First-principles data

Task: estimate the LDA result for antipolar orthorhombic (Pbca) Hf0.5Zr0.5O2 with Ca on 3.12% of the cation sites and compensating vacancies on 1.56% of the O sites (clamped to the polar phase's (111) plane at -2% biaxial strain, in its own lowest orientation, one quasi-random Zr16Hf15CaO63 cell) (remark: not checked against measurements).
Answer: smallest pseudocubic lattice constant 4.945 Å, intermediate axis length of the pseudocubic unit cell 5.007 Å and long-axis lattice parameter of the pseudocubic cell 5.160 Å

Q: What does r²SCAN+rVV10 give for Sc/Ta co-doped orthorhombic Pbcn HfO2 with 12.5% Sc and 12.5% Ta on the cation sites (zero external stress, random alloy modelled by one Hf24Sc4Ta4O64 SQS) (remark: not checked against measurements)?
A: The smallest pseudocubic lattice constant is 4.869 Å, the intermediate axis length of the pseudocubic unit cell is 5.188 Å and the long-axis lattice parameter of the pseudocubic cell is 5.706 Å.

Q: What does PBEsol give for P21/c-phase ZrO2 with 6.25% Si on cation sites, the dopants filling adjacent cation planes in turn, with the plane normal along the polar phase's b axis (supercell of Zr30Si2O64, σij = 0 for all components) (remark: not checked against measurements; the monoclinic phase is strongly distorted)?
A: The smallest pseudocubic lattice constant is 5.109 Å, the intermediate axis length of the pseudocubic unit cell is 5.145 Å and the long-axis lattice parameter of the pseudocubic cell is 5.337 Å.

Q: What does r²SCAN+rVV10 give for Gd-doped antipolar orthorhombic Pbca ZrO2 with 6.25% Gd on the cation sites and 1.56% charge-compensating O vacancies on the O sites (Zr30Gd2O63 SQS supercell, one configuration, matched to the polar phase's (001) plane at -1% biaxial strain, own lowest-energy orientation) (remark: not checked against measurements)?
A: The smallest pseudocubic lattice constant is 5.037 Å, the intermediate axis length of the pseudocubic unit cell is 5.140 Å and the long-axis lattice parameter of the pseudocubic cell is 5.224 Å.

Q: What does r2SCAN give for P42/nmc-phase ZrO2 (tetragonal) (unstrained)?
A: The smallest pseudocubic lattice constant is 5.092 Å, the intermediate axis length of the pseudocubic unit cell is 5.093 Å and the long-axis lattice parameter of the pseudocubic cell is 5.227 Å.

Task: estimate the r²SCAN+rVV10 result for Ge-substituted Pbca Hf0.5Zr0.5O2 (antipolar orthorhombic), Ge/(all cations) = 6.25% (Hf15Zr15Ge2O64 SQS supercell, one configuration, matched to the polar phase's (001) plane at +2% biaxial strain, own lowest-energy orientation) (remark: not checked against measurements).
Answer: smallest pseudocubic lattice constant 4.910 Å, intermediate axis length of the pseudocubic unit cell 5.118 Å and long-axis lattice parameter of the pseudocubic cell 5.383 Å

Task: estimate the r²SCAN+rVV10 result for calcium and molybdenum co-doped ZrO2, antipolar orthorhombic phase (Pbca), at 3.12% and 3.12% of cation sites, respectively (zero external stress, random alloy modelled by one Zr30CaMoO64 SQS) (remark: not checked against measurements).
Answer: smallest pseudocubic lattice constant 5.034 Å, intermediate axis length of the pseudocubic unit cell 5.088 Å and long-axis lattice parameter of the pseudocubic cell 5.260 Å

Q: What does PBEsol give for charge-compensated Tb-doped tetragonal HfO2 (P42/nmc) with Tb on 12.5% of cation sites and vacancies on 3.12% of O sites (zero external stress, random alloy modelled by one Hf28Tb4O62 SQS) (remark: not checked against measurements; the tetragonal cell is distorted, and is tetragonal only on average)?
A: The smallest pseudocubic lattice constant is 5.106 Å, the intermediate axis length of the pseudocubic unit cell is 5.108 Å and the long-axis lattice parameter of the pseudocubic cell is 5.127 Å.

Task: estimate the r2SCAN result for t-ZrO2 (space group P42/nmc) with 3.12% Sn on cation sites and 3.12% uncompensated V_O per O site (zero external stress, random alloy modelled by one Zr31SnO62 SQS) (remark: not checked against measurements).
Answer: smallest pseudocubic lattice constant 5.096 Å, intermediate axis length of the pseudocubic unit cell 5.097 Å and long-axis lattice parameter of the pseudocubic cell 5.229 Å

Task: estimate the r2SCAN result for m-HfO2 (P21/c) with Ce on 12.5% of cation sites, layered dopant ordering in contiguous cation planes normal to the polar-phase c axis (supercell of Hf28Ce4O64, σij = 0 for all components).
Answer: smallest pseudocubic lattice constant 5.170 Å, intermediate axis length of the pseudocubic unit cell 5.230 Å and long-axis lattice parameter of the pseudocubic cell 5.352 Å

Task: estimate the PBEsol result for antipolar orthorhombic (Pbca) HfO2 with Lu on 3.12% of the cation sites and Ta on 3.12% of the cation sites (stress-free, one quasi-random Hf30LuTaO64 cell) (remark: not checked against measurements).
Answer: smallest pseudocubic lattice constant 4.993 Å, intermediate axis length of the pseudocubic unit cell 5.048 Å and long-axis lattice parameter of the pseudocubic cell 5.219 Å

Q: What does r2SCAN give for monoclinic (P21/c) ZrO2 with La on 6.25% of the cation sites and compensating vacancies on 1.56% of the O sites (clamped to the polar phase's (001) plane at +3% biaxial strain, in its own lowest orientation, one quasi-random Zr30La2O63 cell) (remark: not checked against measurements)?
A: The smallest pseudocubic lattice constant is 5.156 Å, the intermediate axis length of the pseudocubic unit cell is 5.252 Å and the long-axis lattice parameter of the pseudocubic cell is 5.476 Å.

Task: estimate the PBEsol result for vacancy-compensated Ga-doped Hf0.5Zr0.5O2 (monoclinic, P21/c) with 12.5% Ga on cation sites and 3.12% vacancies on O sites (Hf14Zr14Ga4O62 SQS supercell, one configuration, matched to the polar phase's (111) plane at -2% biaxial strain, own lowest-energy orientation) (remark: not checked against measurements).
Answer: smallest pseudocubic lattice constant 5.039 Å, intermediate axis length of the pseudocubic unit cell 5.118 Å and long-axis lattice parameter of the pseudocubic cell 5.322 Å

Task: estimate the r2SCAN result for Sb-doped antipolar orthorhombic Pbca ZrO2 with 18.8% Sb on the cation sites and 4.69% charge-compensating O vacancies on the O sites (zero external stress, random alloy modelled by one Zr26Sb6O61 SQS) (remark: not checked against measurements; a more distorted form of the stress-free antipolar phase is lower).
Answer: smallest pseudocubic lattice constant 5.110 Å, intermediate axis length of the pseudocubic unit cell 5.151 Å and long-axis lattice parameter of the pseudocubic cell 5.308 Å

Task: estimate the r²SCAN+rVV10 result for polar orthorhombic Hf0.5Zr0.5O2 (space group 29) with cation-site Ga at 6.25% and compensating O vacancies on 1.56% of the O sublattice (Hf15Zr15Ga2O63 SQS supercell, one configuration, matched to the polar phase's (001) plane at +1% biaxial strain, own lowest-energy orientation) (remark: not checked against measurements).
Answer: smallest pseudocubic lattice constant 5.004 Å, intermediate axis length of the pseudocubic unit cell 5.077 Å and long-axis lattice parameter of the pseudocubic cell 5.296 Å

Task: estimate the LDA result for tetragonal (P42/nmc) ZrO2 with Er on 18.8% of the cation sites and compensating vacancies on 4.69% of the O sites (stress-free, one quasi-random Zr26Er6O61 cell) (remark: not checked against measurements; nearer to cubic than to tetragonal).
Answer: smallest pseudocubic lattice constant 5.077 Å, intermediate axis length of the pseudocubic unit cell 5.080 Å and long-axis lattice parameter of the pseudocubic cell 5.081 Å